Calculated properties

formula & method & result \\
\hline
S-on-Si substitution with 6 Ti and 2 Si neighbours in the film of the a-Ti0.50Si0.50-on-Si contact (site 5, sample 6) & r²SCAN (VASP, relaxed) & energy of segregation from the bulk -2.45 eV; electron SBH shift -0.00855 eV; ΔV on dopant incorporation 0.648 Å3 \\
substitutional Ga on Si site 1 (1 Ge and 3 Si neighbors) in layer 4 of the a-Ti0.33(Si,Ge)0.67/Si0.5Ge0.5 interface (sample 2) & PET-MAD (a learned potential, unrelaxed) & energy of segregation from the bulk 0.136 eV \\
Ga replacing Si in atomic plane 2 of the interface between amorphous Ti0.50Si0.50 and Si (site 6, coordinated to 2 Ti and 4 Si, wide sample 3) & HSE06+SOC & energy of segregation from the bulk -1.33 eV; electron SBH shift 0.0694 eV \\
amorphous Ti0.50(Si,Ge)0.50 contact to Si0.5Ge0.5 with Si replaced by As at film site 7 (neighbouring atoms 7 Ti, 2 Ge and 1 Si, wide sample 3) & PET-MAD (a learned potential, unrelaxed) & energy of segregation from the bulk -0.492 eV \\
Se substituted for Ge in an amorphous Ti0.50(Si,Ge)0.50 contact layer on Si0.5Ge0.5 (wide sample 7, site 12, 4 Ti and 2 Ge neighbors) & r²SCAN (our DFT code, on VASP's structure, force limit: 0.01) & energy of segregation from the bulk -2.20 eV; electron SBH shift -0.0754 eV \\
amorphous Ti0.50(Si,Ge)0.50 contact to Si0.5Ge0.5 with Si replaced by S at film site 7 (neighbouring atoms 7 Ti, 2 Ge and 1 Si, wide sample 3) & r²SCAN (VASP, relaxed) & energy of segregation from the bulk -2.90 eV; electron SBH shift -0.00989 eV; ΔV on dopant incorporation 2.60 Å3 \\
P-on-Si defect in atomic layer 5 (site 3, next to 4 Si atoms) of the Si/amorphous Ti0.50Si0.50 junction, wide sample 3 & PET-MAD (a learned potential, unrelaxed) & energy of segregation from the bulk 0.0275 eV \\
Al for Si in the film (site 3, with 5 Ti and 2 Si as neighbours) at a contact of amorphous Ti0.33Si0.67 on Si, sample 1 & r²SCAN (VASP, relaxed) & energy of segregation from the bulk -1.15 eV; electron SBH shift -0.0233 eV; ΔV on dopant incorporation -0.00463 Å3 \\
substitutional C on Si site 3 (1 Ti and 4 Si neighbors) in layer 2 of the a-Ti0.62Si0.38/Si interface (sample 1) & HSE06+SOC & energy of segregation from the bulk 0.377 eV; electron SBH shift 0.125 eV \\
Sb_Si at the a-Ti0.50(Si,Ge)0.50/Si0.5Ge0.5 interface (wide sample 3, layer 5, site 1, nearest neighbors: 3 Ge, 1 Si) & r²SCAN (VASP, relaxed) & energy of segregation from the bulk -0.676 eV; electron SBH shift -0.394 eV; ΔV on dopant incorporation 8.63 Å3 \\
S for Ge in plane 2 (site 2, with 4 Ge as neighbours) at a contact of amorphous Ti0.50Ge0.50 on Ge, sample 1 & r²SCAN (VASP, relaxed) & energy of segregation from the bulk -0.982 eV; electron SBH shift -0.408 eV; ΔV on dopant incorporation 5.69 Å3 \\
In for Ge in the film (site 1, with 1 Ti, 2 Ge and 2 Si as neighbours) at a contact of amorphous Ti0.50(Si,Ge)0.50 on Si0.5Ge0.5, sample 19 & PET-MAD (a learned potential, unrelaxed) & energy of segregation from the bulk -0.323 eV \\
Al impurity on the Si site surrounded by 7 Ti and 3 Si (site 11) in the amorphous layer of an a-Ti0.50(Si,Ge)0.50/Si0.5Ge0.5 contact (wide sample 3) & r²SCAN (our DFT code, on VASP's structure) & energy of segregation from the bulk -0.888 eV; electron SBH shift 0.0222 eV \\
Sb for Si in the film (site 1, with 6 Ti and 2 Si as neighbours) at a contact of amorphous Ti0.50Si0.50 on Si, sample 11 & PET-MAD (a learned potential, unrelaxed) & energy of segregation from the bulk 0.349 eV \\
Sn substituting for Ge in plane 3 of the Si0.5Ge0.5/amorphous Ni0.50(Si,Ge)0.50 interface (site 4, coordinated by 4 Si, sample 2) & HSE06+SOC & energy of segregation from the bulk -0.103 eV; electron SBH shift 0.00553 eV \\
indium impurity occupying silicon site 2 in plane 3, surrounded by 4 Si, at an amorphous Ti0.50Si0.50 contact on silicon (sample 9) & r²SCAN (VASP, relaxed, spin orbit: False) & energy of segregation from the bulk -1.28 eV; electron SBH shift 0.247 eV; ΔV on dopant incorporation 4.94 Å3 \\